amorphous Si₃N₄ with 4.3 NH₂ and 4.3 NH per 100 Å² of surface, reaction C8H18O3P* + H2 → OctPO3H2 + H* at a full inhibitor layer of octylphosphonic acid (bound by OctPO3H2 + NH2* → PC8H18O3* + NH3; 4.3 per nm²), A = 1.16 nm², P = 10 Pa; transition-state theory on rev-vdW-DF2//r²SCAN+rVV10 (remark: r2SCAN+rVV10 missed its lab check on layers' densities and losses; its edge-sharing tetrahedra may be unusually reactive; one patch of a glass that a learned potential made; the slab has a lower form); log10 of the net rate per site in s⁻¹ at 150 °C, for this reaction in the absence of competing ones: -27.1; log10 of the net rate per site in s⁻¹ at 250 °C, for this reaction in the absence of competing ones: -21.2; log10 of the net rate per site in s⁻¹ at 350 °C, for this reaction in the absence of competing ones: -17.3; log10 of the net rate per site in s⁻¹ at 450 °C, for this reaction in the absence of competing ones: -14.5
OH-terminated amorphous SiO₂ (4.1 OH nm⁻²), reaction O-H* + Ru(EtCp)(dmpd) → O-Ru(EtCp)* + Hdmpd (Ru(EtCp)(dmpd) = (2,4-dimethylpentadienyl)(ethylcyclopentadienyl)ruthenium) at a full inhibitor layer of (dimethylamino)trimethylsilane (bound by SiMe3(NMe2) + H* → SiC3H9* + C2H7N; 2.8 per nm²), less one molecule per cell,, A = 1.45 nm², P = 10 Pa; transition-state theory on rev-vdW-DF2//r²SCAN+rVV10 (remark: not checked against measurements; from a constrained structure, not a true saddle; one patch of a glass that a learned potential made; the slab has a lower form; the top may be a constrained point on the way into the layer; with estimated vibrations); log10 of the net rate per site in s⁻¹ at 150 °C, for this reaction in the absence of competing ones: -17.0; log10 of the net rate per site in s⁻¹ at 250 °C, for this reaction in the absence of competing ones: -14.1; log10 of the net rate per site in s⁻¹ at 350 °C, for this reaction in the absence of competing ones: -12.2
bare W(110), reaction [C4H9S]* + Mo(MeCp)(CO)2(NO) → MeCp* + [C4H9S]Mo(CO)2(NO) (Mo(MeCp)(CO)2(NO) = dicarbonyl(methylcyclopentadienyl)(nitrosyl)molybdenum) at a full inhibitor layer of butanethiol (bound by BuSH → C4H9S* + ½ H2; 6.1 per nm²), less one molecule per cell,, 1.48 nm² cell, gas at 10 Pa; transition-state theory on r²SCAN+rVV10 (remark: not checked against measurements; from a constrained structure, not a true saddle; the final products' energy is unknown; the reference layer relaxed to a lower form; with estimated vibrations); log10 of the net rate per site in s⁻¹ at 150 °C, for this reaction in the absence of competing ones: -32.4; log10 of the net rate per site in s⁻¹ at 250 °C, for this reaction in the absence of competing ones: -27.2; log10 of the net rate per site in s⁻¹ at 350 °C, for this reaction in the absence of competing ones: -23.7
TiN(111) capped by 1 ML O in the next-layer N positions, with one in three O bearing H, reaction O-H* + Ru(acac)2(CO)2 → O-Ru(acac)(CO)2* + Hacac (Ru(acac)2(CO)2 = bis(acetylacetonato)dicarbonylruthenium), A = 1.62 nm², P = 10 Pa; transition-state theory on r²SCAN+rVV10 (remark: this method missed its lab check on sticking probabilities; from a constrained structure, not a true saddle; its electronic state is in doubt; with estimated vibrations); log10 of the net rate per site in s⁻¹ at 150 °C, for this reaction in the absence of competing ones: -3.6; log10 of the net rate per site in s⁻¹ at 250 °C, for this reaction in the absence of competing ones: -4.2; log10 of the net rate per site in s⁻¹ at 350 °C, for this reaction in the absence of competing ones: -4.5; log10 of the net rate per site in s⁻¹ at 450 °C, for this reaction in the absence of competing ones: -4.8
OH-terminated amorphous HfO₂ (6.7 OH nm⁻²), reaction O-[C3H9Si]* + LaCp3 → O-La(C5H5)2* + [C3H9Si]C5H5 (LaCp3 = tris(cyclopentadienyl)lanthanum) at a full inhibitor layer of (dimethylamino)trimethylsilane (bound by SiMe3(NMe2) + H* → SiC3H9* + C2H7N; 2.5 per nm²), A = 1.19 nm², P = 10 Pa; transition-state theory on HSE06-D3(BJ)//r²SCAN+rVV10 (remark: not checked against measurements; one patch of a glass that a learned potential made; with estimated vibrations); log10 of the net rate per site in s⁻¹ at 150 °C, for this reaction in the absence of competing ones: -27.5; log10 of the net rate per site in s⁻¹ at 250 °C, for this reaction in the absence of competing ones: -22.5; log10 of the net rate per site in s⁻¹ at 350 °C, for this reaction in the absence of competing ones: -19.2
silicon (100)-(2×1) surface in which every dimer carries one NH₂ group and one hydrogen atom (NH₂ always on the same side of the row), reaction N-H* + Hf(MeCp)2Me(OMe) → N-Hf(MeCp)2Me* + MeOH (Hf(MeCp)2Me(OMe) = methoxo(methyl)bis(methylcyclopentadienyl)hafnium), A = 1.18 nm², P = 10 Pa; transition-state theory on ωB97M-V//r²SCAN+rVV10 (remark: r2SCAN+rVV10 missed its lab check on sticking probabilities; a lower path may exist; crowded by its periodic images; with estimated vibrations); log10 of the net rate per site in s⁻¹ at 150 °C, for this reaction in the absence of competing ones: -6.9; log10 of the net rate per site in s⁻¹ at 250 °C, for this reaction in the absence of competing ones: -6.4; log10 of the net rate per site in s⁻¹ at 350 °C, for this reaction in the absence of competing ones: -6.1; log10 of the net rate per site in s⁻¹ at 450 °C, for this reaction in the absence of competing ones: -5.8
bare Ru(10-10), reaction Hf(NMe2)4 → C8H23HfN4* + H* (by C-H scission; Hf(NMe2)4 = tetrakis(dimethylamido)hafnium) at a full inhibitor layer of aniline (bound by aniline → C6H6N* + ½ H2; 3.3 per nm²), 0.92 nm² cell, gas at 10 Pa; transition-state theory on rev-vdW-DF2//r²SCAN+rVV10 (remark: not checked against measurements; an unconfirmed saddle; assumes that the H is carried off; crowded by its periodic images; its electronic state is in doubt; r2SCAN+rVV10's magnetism here may be an artefact; the inhibitors move aside, over an unknown barrier; with estimated vibrations); log10 of the net rate per site in s⁻¹ at 150 °C, for this reaction in the absence of competing ones: -19.1; log10 of the net rate per site in s⁻¹ at 250 °C, for this reaction in the absence of competing ones: -16.7; log10 of the net rate per site in s⁻¹ at 350 °C, for this reaction in the absence of competing ones: -15.1
W native oxide, modeled as a-WO₃ with 4.1 OH/nm², reaction O-[C6H11]* + MoO2Cl2 → O-MoOCl2(O[C6H11])* at a full inhibitor layer of 3-hexyne (bound by hexyne + H* → C6H11*; 2.7 per nm²), A = 1.46 nm², P = 10 Pa; transition-state theory on r²SCAN+rVV10 (remark: not checked against measurements; a surface atom is drawn up, over an unknown barrier; from a constrained structure, not a true saddle; its electronic state is in doubt; one patch of a glass that a learned potential made; the product can fall back, so it assumes a further step that takes 1 s; with estimated vibrations); log10 of the net rate per site in s⁻¹ at 250 °C, for this reaction in the absence of competing ones: -20.8; log10 of the net rate per site in s⁻¹ at 400 °C, for this reaction in the absence of competing ones: -19.0; log10 of the net rate per site in s⁻¹ at 550 °C, for this reaction in the absence of competing ones: -18.1
clean Ir(111), reaction Hf(NMe2)4 → C8H23HfN4* + H* (by C-H scission; Hf(NMe2)4 = tetrakis(dimethylamido)hafnium) at a full inhibitor layer of aniline (bound by aniline → aniline*; 1.3 per nm²), A = 1.59 nm², P = 10 Pa; transition-state theory on r²SCAN+rVV10 (remark: not checked against measurements; an unconfirmed saddle; assumes that the H is carried off; with estimated vibrations); log10 of the net rate per site in s⁻¹ at 150 °C, for this reaction in the absence of competing ones: 1.9; log10 of the net rate per site in s⁻¹ at 250 °C, for this reaction in the absence of competing ones: 0.3; log10 of the net rate per site in s⁻¹ at 350 °C, for this reaction in the absence of competing ones: -0.9
bare amorphous Al2O3, reaction RuCp2 → Ru(C5H5)* + C5H5* (RuCp2 = bis(cyclopentadienyl)ruthenium), 1.11 nm² cell, gas at 10 Pa; transition-state theory on rev-vdW-DF2//r²SCAN+rVV10 (remark: this method missed its lab check on sticking probabilities; a lower path may exist; includes a rearrangement of the surface; one patch of a glass that a learned potential made; the product can fall back, so it assumes a further step that takes 1 s); log10 of the net rate per site in s⁻¹ at 150 °C, for this reaction in the absence of competing ones: -20.4; log10 of the net rate per site in s⁻¹ at 250 °C, for this reaction in the absence of competing ones: -18.9; log10 of the net rate per site in s⁻¹ at 350 °C, for this reaction in the absence of competing ones: -17.9; log10 of the net rate per site in s⁻¹ at 450 °C, for this reaction in the absence of competing ones: -17.1
clean Ta(110), reaction Ru(EtCp)2 → C14H17Ru* + H* (by C-H scission; Ru(EtCp)2 = bis(ethylcyclopentadienyl)ruthenium), A = 1.23 nm², P = 10 Pa; transition-state theory on rev-vdW-DF2//r²SCAN+rVV10 (remark: this method missed its lab check on sticking probabilities; assumes that the H is carried off; the adsorbed molecule has a nearly broken bond; with estimated vibrations); log10 of the net rate per site in s⁻¹ at 150 °C, for this reaction in the absence of competing ones: 3.9; log10 of the net rate per site in s⁻¹ at 250 °C, for this reaction in the absence of competing ones: 4.1; log10 of the net rate per site in s⁻¹ at 350 °C, for this reaction in the absence of competing ones: 4.1; log10 of the net rate per site in s⁻¹ at 450 °C, for this reaction in the absence of competing ones: 4.1
clean Rh(111), reaction [C4H9S]* + MoO2Cl2 → Cl* + [C4H9S]MoO2Cl at a full inhibitor layer of butanethiol (bound by BuSH → C4H9S* + ½ H2; 7.0 per nm²), less one molecule per cell,, A = 0.99 nm², P = 10 Pa; transition-state theory on optB88-vdW//r²SCAN+rVV10 (remark: not checked against measurements; from a constrained structure, not a true saddle; its electronic state is in doubt; r2SCAN+rVV10's magnetism here may be an artefact; the reference layer relaxed to a lower form; the separated products may be too high; the top may be a constrained point on the way into the layer; with estimated vibrations); log10 of the net rate per site in s⁻¹ at 250 °C, for this reaction in the absence of competing ones: -11.8; log10 of the net rate per site in s⁻¹ at 400 °C, for this reaction in the absence of competing ones: -9.2; log10 of the net rate per site in s⁻¹ at 550 °C, for this reaction in the absence of competing ones: -7.4
bare cubic TaN(100), distorted, reaction Mo(PhEt)2 → C16H19Mo* + H* (by C-H scission, on the surface's metal atoms; Mo(PhEt)2 = bis(ethylbenzene)molybdenum), 1.54 nm² cell, gas at 10 Pa; transition-state theory on optB88-vdW//r²SCAN+rVV10 (remark: r2SCAN+rVV10 missed its lab check on sticking probabilities; a higher saddle may lie on the way; a structure isn't fully relaxed; its electronic state is in doubt; the adsorbed molecule has a nearly broken bond; the ideal slab's distortion is peculiar to this cell); log10 of the net rate per site in s⁻¹ at 150 °C, for this reaction in the absence of competing ones: 4.2; log10 of the net rate per site in s⁻¹ at 250 °C, for this reaction in the absence of competing ones: 4.1; log10 of the net rate per site in s⁻¹ at 350 °C, for this reaction in the absence of competing ones: 4.1; log10 of the net rate per site in s⁻¹ at 450 °C, for this reaction in the absence of competing ones: 4.0
clean Co(0001), reaction Mo(cht)(CO)3 → C10H7MoO3* + H* (by C-H scission; Mo(cht)(CO)3 = tricarbonyl(cycloheptatriene)molybdenum), A = 0.84 nm², P = 10 Pa; transition-state theory on rev-vdW-DF2//r²SCAN+rVV10 (remark: this method missed its lab check on sticking probabilities; a higher saddle may lie on the way; a lower path may exist; assumes that the H is carried off; crowded by its periodic images; other bonds change too; with estimated vibrations); log10 of the net rate per site in s⁻¹ at 150 °C, for this reaction in the absence of competing ones: 2.1; log10 of the net rate per site in s⁻¹ at 250 °C, for this reaction in the absence of competing ones: 3.9; log10 of the net rate per site in s⁻¹ at 350 °C, for this reaction in the absence of competing ones: 4.1; log10 of the net rate per site in s⁻¹ at 450 °C, for this reaction in the absence of competing ones: 4.1
TiC (100), bare, reaction Ru(EtCp)2 → C14H17Ru* + H* (by C-H scission; Ru(EtCp)2 = bis(ethylcyclopentadienyl)ruthenium), A = 1.21 nm², P = 10 Pa; transition-state theory on rev-vdW-DF2//r²SCAN+rVV10 (remark: this method missed its lab check on sticking probabilities; crowded by its periodic images; the product can fall back, so it assumes a further step that takes 1 s; with estimated vibrations); log10 of the net rate per site in s⁻¹ at 150 °C, for this reaction in the absence of competing ones: -14.0; log10 of the net rate per site in s⁻¹ at 250 °C, for this reaction in the absence of competing ones: -14.0; log10 of the net rate per site in s⁻¹ at 350 °C, for this reaction in the absence of competing ones: -14.0; log10 of the net rate per site in s⁻¹ at 450 °C, for this reaction in the absence of competing ones: -14.0
clean Cu(111), reaction Ru(PhEt)(Et-chd) → Ru(PhEt)* + Et-chd* (Ru(PhEt)(Et-chd) = (1-ethyl-1,4-cyclohexadiene)(ethylbenzene)ruthenium) at a full inhibitor layer of acetic acid (bound by AcOH → C2H3O2* + ½ H2; 6.7 per nm²), less one molecule per cell,, A = 1.48 nm², P = 10 Pa; transition-state theory on rev-vdW-DF2//r²SCAN+rVV10 (remark: not checked against measurements; a surface atom is drawn up, over an unknown barrier; from a constrained structure, not a true saddle; the final products' energy is unknown; the inhibitors move aside, over an unknown barrier; with estimated vibrations); log10 of the net rate per site in s⁻¹ at 150 °C, for this reaction in the absence of competing ones: -30.4; log10 of the net rate per site in s⁻¹ at 250 °C, for this reaction in the absence of competing ones: -24.5; log10 of the net rate per site in s⁻¹ at 350 °C, for this reaction in the absence of competing ones: -20.4